DFT results

Calculations on an In atom (bonded to 5 O; 3.65 Å from the defect) at an O vacancy (charge 0; the missing O was bonded to 1 In, 1 Ga and 2 Zn; nearest metals Ga at 1.7 Å, In at 1.8 Å, Zn at 1.9 Å, Zn at 2.8 Å and Zn at 2.9 Å) in amorphous In-Ga-Zn oxide (In:Ga:Zn = 5:1:6) with r²SCAN (remark: not checked against measurements; a learned potential made the glass; with the core hole its sign may differ) yield an initial-state In 1s core-level binding energy shift relative to the In average in the defect-free film of 0.04 eV and a change in the atom's initial-state In 1s binding energy on introducing the defect of 0.07 eV.
With r²SCAN, we obtain for an In atom (bonded to 6 O; to 5 O without the defect; 3.77 Å from the defect) at interstitial H (charge -1; as H on metal; nearest metals In at 1.8 Å, In at 1.9 Å, Ga at 2.8 Å, In at 3.4 Å and Ga at 3.5 Å) in a-InGaZnO (In:Ga:Zn = 2:1:1) (remark: not checked against measurements; a learned potential made the glass; usually not the lowest form at this charge; without the cell's charged background, about 0.2 eV higher per unit of positive charge; with the core hole its sign may differ) an initial-state In 1s core-level binding energy shift relative to the In average in the defect-free film of 0.00 eV and a change in the atom's initial-state In 1s binding energy on introducing the defect of 0.14 eV.
Calculations on an In atom (bonded to 5 O; to 6 O without the defect; 3.66 Å from the defect) at an O vacancy (charge +2; the missing O was bonded to 1 Ga and 3 Zn; nearest metals Zn at 2.2 Å, Zn at 2.4 Å, Ga at 2.7 Å, Zn at 2.9 Å and In at 3.5 Å) in a-InGaZnO (In:Ga:Zn = 1:2:1) with r²SCAN (remark: not checked against measurements; a learned potential made the glass; without the cell's charged background, about 0.2 eV higher per unit of positive charge; with the core hole its sign may differ) yield an initial-state In 1s core-level binding energy shift relative to the In average in the defect-free film of 0.18 eV and a change in the atom's initial-state In 1s binding energy on introducing the defect of 0.30 eV.
With r²SCAN, we obtain for an In atom (bonded to 4 O and 1 H; to 5 O without the defect; 1.90 Å from the defect) at an O vacancy holding two H (charge +2; as one H on metal and a hydroxyl; the missing O was bonded to 1 In and 3 Zn; nearest metals Zn at 2.0 Å, Zn at 2.0 Å, In at 2.1 Å, Zn at 2.4 Å and Zn at 3.6 Å) in a-InGaZnO (In:Ga:Zn = 1:1:2) (remark: not checked against measurements; a learned potential made the glass; without the cell's charged background, about 0.2 eV higher per unit of positive charge; with the core hole its sign may differ) an initial-state In 1s core-level binding energy shift relative to the In average in the defect-free film of 0.49 eV and a change in the atom's initial-state In 1s binding energy on introducing the defect of 0.50 eV.
With r²SCAN, we obtain for an In atom (bonded to 6 O; 3.07 Å from the defect) at interstitial H (charge -1; as a hydroxyl; nearest metals Ga at 2.4 Å, In at 2.8 Å, In at 3.0 Å, In at 3.1 Å and In at 3.1 Å) in a-InGaZnO (In:Ga:Zn = 10:1:1) (remark: not checked against measurements; a learned potential made the glass; metals trap two of the electrons, and in HSE06 such forms are almost never as stable as charge +1; includes a lasting rearrangement of the glass; without the cell's charged background, about 0.2 eV higher per unit of positive charge; with the core hole its sign may differ) an initial-state In 1s core-level binding energy shift relative to the In average in the defect-free film of -0.76 eV and a change in the atom's initial-state In 1s binding energy on introducing the defect of -0.03 eV.
Calculations on an In atom (bonded to 5 O; 3.90 Å from the defect) at interstitial H (charge -1; as a hydroxyl; nearest metals Zn at 2.3 Å, Ga at 2.3 Å, Ga at 2.5 Å, Ga at 2.6 Å and Zn at 2.9 Å) in glassy InGaZnO4 with r²SCAN (remark: not checked against measurements; a learned potential made the glass; it may ionize in a larger cell; metals trap two of the electrons, and in HSE06 such forms are almost never as stable as charge +1; without the cell's charged background, about 0.2 eV higher per unit of positive charge; with the core hole its sign may differ) yield an initial-state In 1s core-level binding energy shift relative to the In average in the defect-free film of 0.11 eV and a change in the atom's initial-state In 1s binding energy on introducing the defect of -0.04 eV.
Calculations on an In atom (bonded to 6 O; 3.31 Å from the defect) at an O vacancy (charge +2; the missing O was bonded to 2 In, 1 Ga and 1 Zn; nearest metals In at 2.3 Å, In at 2.3 Å, Zn at 2.5 Å, Ga at 2.9 Å and In at 3.3 Å) in a-InGaZnO (In:Ga:Zn = 5:1:3) with r²SCAN (remark: not checked against measurements; a learned potential made the glass; the structure isn't a minimum in HSE06; includes a lasting rearrangement of the glass; without the cell's charged background, about 0.2 eV higher per unit of positive charge; with the core hole its sign may differ) yield an initial-state In 1s core-level binding energy shift relative to the In average in the defect-free film of 0.06 eV and a change in the atom's initial-state In 1s binding energy on introducing the defect of 0.21 eV.
With r²SCAN, we obtain for an In atom (neighbours O at 2.10, 2.18, 2.20, 2.24 and 2.27 Å; H at 1.87 Å; nearest metal In at 2.98 Å; 1.87 Å from the defect) at an O vacancy holding two H (charge 0; as two H on metals; the missing O was bonded to 3 In; nearest metals In at 1.9 Å, In at 2.2 Å, In at 2.3 Å, Zn at 2.9 Å and Zn at 3.2 Å) in a-InGaZnO (In:Ga:Zn = 4:2:3) (remark: not checked against measurements; a learned potential made the glass; with the core hole its sign may differ) an initial-state In 1s core-level binding energy shift relative to the In average in the defect-free film of -0.10 eV and a change in the atom's initial-state In 1s binding energy on introducing the defect of 0.33 eV.
Calculations on an In atom (bonded to 5 O; to 6 O without the defect; 2.06 Å from the defect) at an O vacancy (charge +2; the missing O was bonded to 2 In, 1 Ga and 1 Zn; nearest metals In at 2.1 Å, In at 2.3 Å, Ga at 2.4 Å, Zn at 2.9 Å and Ga at 3.3 Å) in a-InGaZnO (In:Ga:Zn = 3:1:2) with r²SCAN (remark: not checked against measurements; a learned potential made the glass; includes a lasting rearrangement of the glass; without the cell's charged background, about 0.2 eV higher per unit of positive charge; with the core hole its sign may differ) yield an initial-state In 1s core-level binding energy shift relative to the In average in the defect-free film of -0.15 eV and a change in the atom's initial-state In 1s binding energy on introducing the defect of 0.09 eV.
Calculations on an In atom (bonded to 5 O; to 6 O without the defect; 3.72 Å from the defect) at interstitial H (charge -1; as H on metal; nearest metals Ga at 1.6 Å, Ga at 2.9 Å, Ga at 3.1 Å, In at 3.2 Å and In at 3.2 Å) in a-InGaZnO (In:Ga:Zn = 1:4:1) with r²SCAN (remark: not checked against measurements; a learned potential made the glass; usually not the lowest form at this charge; includes a lasting rearrangement of the glass; without the cell's charged background, about 0.2 eV higher per unit of positive charge; with the core hole its sign may differ) yield an initial-state In 1s core-level binding energy shift relative to the In average in the defect-free film of 0.14 eV and a change in the atom's initial-state In 1s binding energy on introducing the defect of 0.12 eV.
Calculations on an In atom (bonded to 5 O and 1 H; to 6 O without the defect; 2.19 Å from the defect) at an O vacancy holding one H (charge -1; as H on metal; the missing O was bonded to 2 In and 2 Zn; nearest metals In at 2.2 Å, In at 2.2 Å, Zn at 2.5 Å, Zn at 2.9 Å and Zn at 3.0 Å) in amorphous In-Ga-Zn oxide (In:Ga:Zn = 2:1:2) with r²SCAN (remark: not checked against measurements; a learned potential made the glass; it may ionize in a larger cell; metals trap two of the electrons, and in HSE06 such forms are almost never as stable as charge +1; includes a lasting rearrangement of the glass; without the cell's charged background, about 0.2 eV higher per unit of positive charge; with the core hole its sign may differ) yield an initial-state In 1s core-level binding energy shift relative to the In average in the defect-free film of -0.16 eV and a change in the atom's initial-state In 1s binding energy on introducing the defect of 0.00 eV.
Calculations on an In atom (bonded to 5 O; 3.84 Å from the defect) at an O vacancy holding one H (charge +1; as H on metal; the missing O was bonded to 1 Ga and 3 Zn; nearest metals Ga at 1.7 Å, Zn at 2.1 Å, Zn at 2.4 Å, Zn at 2.8 Å and Zn at 3.3 Å) in a-InGaZnO (In:Ga:Zn = 1:3:6) with r²SCAN (remark: not checked against measurements; a learned potential made the glass; without the cell's charged background, about 0.2 eV higher per unit of positive charge; with the core hole its sign may differ) yield an initial-state In 1s core-level binding energy shift relative to the In average in the defect-free film of 0.22 eV and a change in the atom's initial-state In 1s binding energy on introducing the defect of 0.02 eV.
With r²SCAN, we obtain for an In atom (bonded to 5 O; 3.62 Å from the defect) at an O vacancy (charge +2; the missing O was bonded to 4 In; nearest metals In at 2.1 Å, In at 2.2 Å, In at 2.4 Å, In at 2.8 Å and In at 3.6 Å) in amorphous indium zinc oxide with an atomic In:Zn ratio of 5:1 (remark: not checked against measurements; a learned potential made the glass; without the cell's charged background, about 0.2 eV higher per unit of positive charge; with the core hole its sign may differ) an initial-state In 1s core-level binding energy shift relative to the In average in the defect-free film of 0.32 eV and a change in the atom's initial-state In 1s binding energy on introducing the defect of -0.05 eV.
With r²SCAN, we obtain for an In atom (with a share of the trapped electrons; neighbours O at 2.08, 2.11 and 2.12 Å; nearest metal In at 2.76 Å; 3.77 Å from the defect) at interstitial H (charge -1; as a hydroxyl; nearest metals Zn at 2.4 Å, Zn at 2.4 Å, Ga at 3.1 Å, In at 3.4 Å and Ga at 3.4 Å) in a-InGaZnO (In:Ga:Zn = 1:1:4) (remark: not checked against measurements; a learned potential made the glass; metals trap two of the electrons, and in HSE06 such forms are almost never as stable as charge +1; without the cell's charged background, about 0.2 eV higher per unit of positive charge; with the core hole its sign may differ) an initial-state In 1s core-level binding energy shift relative to the In average in the defect-free film of 0.11 eV and a change in the atom's initial-state In 1s binding energy on introducing the defect of 0.47 eV.
With r²SCAN, we obtain for an In atom (bonded to 5 O; 2.68 Å from the defect) at interstitial H (charge +1; as a hydroxyl; nearest metals Zn at 2.2 Å, Zn at 2.3 Å, In at 2.7 Å, In at 2.8 Å and Zn at 2.9 Å) in amorphous In-Zn oxide (In:Zn = 1:3) (remark: not checked against measurements; a learned potential made the glass; without the cell's charged background, about 0.2 eV higher per unit of positive charge; with the core hole its sign may differ) an initial-state In 1s core-level binding energy shift relative to the In average in the defect-free film of 0.22 eV and a change in the atom's initial-state In 1s binding energy on introducing the defect of 0.09 eV.
With r²SCAN, we obtain for an In atom (bonded to 6 O; to 5 O without the defect; 2.84 Å from the defect) at interstitial H (charge +1; as a hydroxyl; nearest metals In at 2.7 Å, In at 2.8 Å, In at 2.8 Å, Ga at 3.0 Å and In at 3.2 Å) in amorphous indium gallium oxide with an atomic In:Ga ratio of 3:1 (remark: not checked against measurements; a learned potential made the glass; includes a lasting rearrangement of the glass; without the cell's charged background, about 0.2 eV higher per unit of positive charge; with the core hole its sign may differ) an initial-state In 1s core-level binding energy shift relative to the In average in the defect-free film of -0.34 eV and a change in the atom's initial-state In 1s binding energy on introducing the defect of -0.05 eV.
With r²SCAN, we obtain for an In atom (bonded to 6 O; 3.87 Å from the defect) at an O vacancy (charge 0; the missing O was bonded to 3 In; nearest metals In at 1.5 Å, In at 1.9 Å, In at 2.9 Å, In at 3.5 Å and In at 3.7 Å) in a-InGaZnO (In:Ga:Zn = 4:1:1) (remark: not checked against measurements; a learned potential made the glass; the structure isn't a minimum in HSE06; with the core hole its sign may differ) an initial-state In 1s core-level binding energy shift relative to the In average in the defect-free film of -0.31 eV and a change in the atom's initial-state In 1s binding energy on introducing the defect of 0.03 eV.
Calculations on an In atom (bonded to 6 O; 2.86 Å from the defect) at interstitial H (charge +1; as a hydroxyl; nearest metals Ga at 2.4 Å, Zn at 2.5 Å, Ga at 2.5 Å, Ga at 2.8 Å and In at 2.9 Å) in a-InGaZnO (In:Ga:Zn = 2:2:1) with r²SCAN (remark: not checked against measurements; a learned potential made the glass; includes a lasting rearrangement of the glass; without the cell's charged background, about 0.2 eV higher per unit of positive charge; with the core hole its sign may differ) yield an initial-state In 1s core-level binding energy shift relative to the In average in the defect-free film of -0.08 eV and a change in the atom's initial-state In 1s binding energy on introducing the defect of -0.14 eV.
Calculations on an In atom (neighbours O at 2.01, 2.08, 2.27 and 2.28 Å; H at 1.87 Å; nearest metal Zn at 2.99 Å; 1.87 Å from the defect) at an O vacancy holding one H (charge +1; as H on metal; the missing O was bonded to 4 In; nearest metals In at 2.1 Å, In at 2.2 Å, In at 2.2 Å, In at 2.4 Å and Zn at 3.5 Å) in amorphous In-Zn oxide (In:Zn = 1:1) with r²SCAN (remark: not checked against measurements; a learned potential made the glass; without the cell's charged background, about 0.2 eV higher per unit of positive charge; with the core hole its sign may differ) yield an initial-state In 1s core-level binding energy shift relative to the In average in the defect-free film of 0.35 eV and a change in the atom's initial-state In 1s binding energy on introducing the defect of 0.29 eV.
Calculations on an In atom (bonded to 5 O; to 6 O without the defect; 3.88 Å from the defect) at interstitial H (charge -1; as H on metal; nearest metals Ga at 1.7 Å, In at 2.0 Å, In at 2.7 Å, Ga at 3.0 Å and In at 3.6 Å) in amorphous indium gallium oxide with an atomic In:Ga ratio of 1:1 with r²SCAN (remark: not checked against measurements; a learned potential made the glass; usually not the lowest form at this charge; without the cell's charged background, about 0.2 eV higher per unit of positive charge; with the core hole its sign may differ) yield an initial-state In 1s core-level binding energy shift relative to the In average in the defect-free film of -0.07 eV and a change in the atom's initial-state In 1s binding energy on introducing the defect of 0.10 eV.
With r²SCAN, we obtain for an In atom (with a share of the trapped electrons; neighbours O at 2.18, 2.18, 2.23 and 2.42 Å; nearest metal Ga at 2.64 Å; 1.52 Å from the defect) at an O vacancy (charge 0; the missing O was bonded to 1 In and 2 Ga; nearest metals In at 1.5 Å, Ga at 1.8 Å, Ga at 2.5 Å, Ga at 3.4 Å and Ga at 3.7 Å) in amorphous indium gallium oxide with an atomic In:Ga ratio of 1:5 (remark: not checked against measurements; a learned potential made the glass; with the core hole its sign may differ) an initial-state In 1s core-level binding energy shift relative to the In average in the defect-free film of 0.46 eV and a change in the atom's initial-state In 1s binding energy on introducing the defect of 0.38 eV.